{"compound": "amorphous In-Ga-O with In:Ga = 1:5", "system": "O atom (neighbours Ga at 1.93 Å (which has 5 O), Ga at 1.96 Å (4 O), In at 2.10 Å (6 O), In at 2.28 Å (6 O); 3.58 Å from the defect) at an O vacancy (charge +2; the missing O was bonded to 3 Ga; nearest metals Ga at 1.6 Å, Ga at 2.4 Å, Ga at 3.1 Å, In at 3.3 Å and Ga at 3.6 Å)", "method": "r2SCAN with half a core hole", "remark": "such values missed their lab check; a learned potential made the glass; includes a lasting rearrangement of the glass", "chemical shift of the O K absorption edge onset vs. the same atom with the defect absent [eV]": 0.02, "defect-induced shift of the same atom's O K-edge absorption centroid [eV]": -0.24}